Calculated properties

Within r²SCAN, Ti7Ru (No. 139) is found to have a V/N of 16.4 Å³ per atom.